First-principles data

| compound | symmetry | method | remark | result |
|---|---|---|---|---|
| monoclinic Y2MgCoO6 | P21/c, monoclinic | r2SCAN+U | - | computed least direct gap 1.76 eV |
| triclinic C8H7N3O2 | P-1, triclinic | r2SCAN+SOC | - | r2SCAN gap with the coupling 2.93 eV |
| trigonal Ra3Ir2H12 | P-3m1, trigonal | r²SCAN | - | formation energy -0.62 eV/atom |
| triclinic C13H9NO5 | P-1, triclinic | r2SCAN+rVV10 | - | mean electron effective mass 8.60 m_e |
| hexagonal ScNi3Zn2 | P6/mmm, hexagonal | r²SCAN | - | interband ε2 (3 eV) 13; interband ε2 (5 eV) 4.5 |
| monoclinic Rb2Co2NpS4 | C2/m, monoclinic | r²SCAN | - | field gradient Vzz (Rb) -3.71 ×10²¹ V/m²; field gradient's asymmetry (Rb) 0.16; quadrupole coupling size (Rb) 12.0 MHz; highest NQR line (Rb) 6.02 MHz; field gradient Vzz (Co) -5.42 ×10²¹ V/m²; field gradient's asymmetry (Co) 0.04 |
| monoclinic Y6Pt2Se3S | C2/m, monoclinic | r²SCAN | - | electrons per atom (filled shells, S 3p) 4.7; band centre from the Fermi level (filled shells, S 3p) -4.86 eV |
| Sc2AgAl2 | P4/mbm | r²SCAN | - | plasma frequency 3.23 eV; rms Fermi velocity 3.38 ×10⁵ m/s; resistivity times mean free path 17.2 ×10⁻¹⁶ Ω m²; lowest plasma frequency 2.94 eV; highest plasma frequency 3.76 eV; resistivity times mean free path along best axis 13.3 ×10⁻¹⁶ Ω m² |
| tetragonal Mg4Rh5Zn | P4/mmm, tetragonal | r²SCAN | - | plasma frequency 6.67 eV; rms Fermi velocity 7.38 ×10⁵ m/s; resistivity times mean free path 8.31 ×10⁻¹⁶ Ω m²; lowest plasma frequency 5.95 eV; highest plasma frequency 7.00 eV; resistivity times mean free path along best axis 7.40 ×10⁻¹⁶ Ω m² |
| CaYPt10 | Pmmm | r²SCAN | - | mean Bader basin volume (Ca) 13.2 Å³; mean Bader basin volume (Y) 15.0 Å³; mean Bader basin volume (Pt) 18.9 Å³ |
| rhombohedral Cu3ZnF7 | R3m, rhombohedral | r²SCAN | - | formation energy -1.80 eV/atom |
| monoclinic Zn2CoAsO6 | C2/c, monoclinic | r2SCAN+U shifted to the HSE06 gap | - | refractive index at 589 nm (perpendicular to the bc plane) 2.03; refractive index at 589 nm (along b) 2.14; refractive index at 589 nm (along c) 2.18 |
| rhombohedral Na2TlLaI6 | R3, rhombohedral | r2SCAN+rVV10 | - | volume 41.7 Å³/atom |
| rhombohedral Zn3Ga4 | R-3, rhombohedral | r²SCAN | - | interband ε2 (3 eV) 4.5; interband ε2 (5 eV) 1.2 |
| rhombohedral Sc4MgRuGa2 | R-3m, rhombohedral | r²SCAN | - | plasma frequency 3.26 eV; rms Fermi velocity 4.08 ×10⁵ m/s; resistivity times mean free path 20.0 ×10⁻¹⁶ Ω m²; lowest plasma frequency 3.26 eV; highest plasma frequency 3.27 eV; resistivity times mean free path along best axis 18.3 ×10⁻¹⁶ Ω m² |
| Ti3Ir2Zn | P4/mmm | r²SCAN | - | colour CIELAB (L*) 75; colour CIELAB (a*) 2; colour CIELAB (b*) 7; colour CIELAB (C*) 7 |
| cubic Sc3TlB | Pm-3m, cubic | r²SCAN | - | interband ε2 (0.5 eV) 25; interband ε2 (0.75 eV) 23; interband ε2 (1 eV) 19; interband ε2 (1.25 eV) 24; interband ε2 (1.5 eV) 20; interband ε2 (2 eV) 12 |
| monoclinic Sc3Ni7P4 | C2/m, monoclinic | r²SCAN | - | electrons per atom (filled shells, Sc 3d) 2.0; band centre from the Fermi level (filled shells, Sc 3d) -2.85 eV; electrons per atom (filled shells, Ni 3d) 8.9; band centre from the Fermi level (filled shells, Ni 3d) -2.35 eV; electrons per atom (filled shells, P 3p) 4.0; band centre from the Fermi level (filled shells, P 3p) -4.99 eV |
| rhombohedral Li2TlCrBr6 | R3, rhombohedral | r2SCAN+U+rVV10 | - | hole mass (in the ab plane) 2.4 m_e; hole mass (along c) 8.3 m_e |
| Y4Ni3Ir | Pmm2 | r²SCAN | - | mean Bader charge (Y) 1.56 e; mean Bader charge (Ni) -1.39 e; mean Bader charge (Ir) -2.07 e |
| NdFe4P12 | Im-3 | r²SCAN | - | interband ε2 (3 eV) 17; interband ε2 (5 eV) 19 |
| monoclinic RbAcCoO4 | P21/m, monoclinic | HSE | - | sizes of the largest moments within atomic spheres (Co) 3.02 μB; sizes of the largest moments within atomic spheres (O) 0.41 μB |
| AlOCl | Pca21 | r2SCAN+rVV10 | - | nearest neighbours (Al–O) 1.78 Å; nearest neighbours (Al–Cl) 2.07 Å |
| orthorhombic Ti3VN4 | Cmmm, orthorhombic | r²SCAN | - | resistivity times mean free path along worst axis 18.3 ×10⁻¹⁶ Ω m² |
| trigonal NbV8W3 | P3m1, trigonal | r²SCAN | - | colour CIELAB (L*) 82; colour CIELAB (a*) 0.00; colour CIELAB (b*) -2; colour CIELAB (C*) 2 |
| Ba8NiPd2 | C2/m | r2SCAN+rVV10 | - | resistivity times mean free path along worst axis 77.9 ×10⁻¹⁶ Ω m²; spin polarisation of current -17 % |
| monoclinic C14H12F2O8Zn | C2/c, monoclinic | r2SCAN+rVV10 | - | volume 9.3 Å³/atom |
| VMoFe2 | P4/mmm | r²SCAN | metallic, and in good metals electrons carry most of the heat | bulk over shear modulus 1.98; longitudinal sound speed 5.88 km/s; transverse sound speed 3.23 km/s; mean sound speed 3.60 km/s; Debye temperature 453 K; minimum lattice thermal conductivity 1.2 W/(m K) |
| hexagonal ErIrSn | P-62m, hexagonal | r²SCAN | - | nearest neighbours (Ir–Sn) 2.74 Å; nearest neighbours (Er–Ir) 2.97 Å |
| monoclinic C4H8ErNO8 | P21, monoclinic | r2SCAN+rVV10 | - | electrons per atom (filled shells, N 2p) 4.2; band centre from the valence band top (filled shells, N 2p) -7.15 eV; electrons per atom (filled shells, H 1s) 0.6; band centre from the valence band top (filled shells, H 1s) -6.09 eV; electrons per atom (filled shells, Er 5d) 1.2; band centre from the valence band top (filled shells, Er 5d) -4.01 eV |
| Ca3Mg7Zn2 | R-3m | r²SCAN | - | states at the Fermi level 0.59 per eV per atom |
| monoclinic Ta7Te12 | C2/m, monoclinic | r2SCAN+rVV10 | - | mean Bader charge (Ta) 1.21 e; mean Bader charge (Te) -0.71 e |